Calculated properties

Compound	Space group	Functional	Result
KLiSi2O5	P21	r2SCAN+rVV10	effective mass of electrons 0.51 m_e
Cs3AcF6	#14	r2SCAN	theoretical density 4.67 g/cm³; E_hull (compound itself excluded from the hull) 50 meV/atom; E_coh per atom 4.58 eV/atom